First-principles data

r2SCAN+U run on (100)-oriented Ba3Fe10SnO20 surface in #12 (remark: with the H2O split) finished: adsorption energy of H2O at a cation site = -1.99 eV, ΔΔE_ads(CO − H2O) at a metal/metalloid ion site = 1.70 eV
r2SCAN+U run on Na2Mn2Si2O7 in P21/c, (100) surface finished: adsorption energy of H2O at a cation site = -1.05 eV, adsorption energy of NH3 at a cation site = -0.98 eV, ΔΔE_ads(H2O − NH3) at a metal/metalloid ion site = -0.06 eV